We ran r2SCAN on Li7Zn4GaN6 (C222, no. 21) and found that its formation energy per atom is -0.47 eV/atom. When VNi (Pmm2, no. 25) is calculated with r2SCAN, the shear modulus G is 63 GPa and the modulus of elasticity is 170 GPa. We ran r2SCAN on the (21-30) facet of La3Th2Si3C (P6_3/mcm, no. 193) and found that its surface energy γ is 1.01 J m-2. We ran a learned potential, on slabs that it relaxed and DFT didn't on lanthanum monogermanide (LaGe) (Cmcm, no. 63) and found that its ⟨γ⟩_Wulff (MLIP-relaxed slabs, not DFT-relaxed) is 1.01 J m-2, its area fraction of the dominant facet family in the Wulff shape (MLIP-relaxed slabs, no DFT relaxation) is 49 %, its equilibrium morphology flatness from MLFF-optimised slabs without DFT re-optimisation is 1.01, its elongation of the equilibrium crystal shape from slabs relaxed with a machine-learned potential rather than DFT is 1.22 and its Wulff shape sphericity (MLIP-relaxed slabs, no DFT relaxation) is 0.91. We ran r2SCAN+U on Cu2Ga4O7 (C2/m, no. 12) and found that its bulk elastic modulus is 176 GPa. We ran r2SCAN+rVV10 on Nb4S9 (R3m, no. 160) and found that its crystallographic density D_x is 3.72 g/cc, its ΔE vs. competing phases is 114 meV per atom, its cohesive energy E_c is 5.25 eV/atom and its D(E_F) is 0.60 per eV per atom. We ran r2SCAN on Rb3W2O8 (P2/c, no. 13) and found that its bulk elastic modulus is 25 GPa. When InV3O8 (P2_1/m, no. 11) is calculated with r2SCAN, the calculated energy gap is 0.52 eV. We ran r2SCAN+rVV10 on half-Heusler ZrCoSb (F-43m, no. 216) and found that its volume per atom is 18.4 Å^3/atom. We ran r2SCAN on ScNi3 (R-3m) and found that its crystallographic density D_x is 7.12 g/cc, its ΔE vs. competing phases is -9 meV per atom, its cohesive energy E_c is 4.90 eV/atom and its D(E_F) is 0.81 per eV per atom. When La4PdCu2Si3HCl (R3m, no. 160) is calculated with PBEsol, the shear modulus G is 42 GPa and the modulus of elasticity is 106 GPa. When CsRb3InHf2ZrSbO12 (P1, no. 1) is calculated with r2SCAN, the formation energy per atom is -2.57 eV/atom. We ran r2SCAN+rVV10 on Li3B13N13 (Pm, no. 6) and found that its volume per atom is 8.8 Å^3/atom. We ran r2SCAN+rVV10 on the (101) facet of Cd2GeTe4 (I-4, no. 82) (remark: may be polar) and found that its surface energy γ is 0.54 J m-2. We ran HSE06 on Mg2GeSe4 (Pnma) and found that its calculated energy gap is 2.41 eV. Experiment gives it a band gap of 2.02 eV (orthorhombic, single crystal). When Hf2GaAl (P2_1/c, no. 14) is calculated with r2SCAN, the volume per atom is 18.8 Å^3/atom.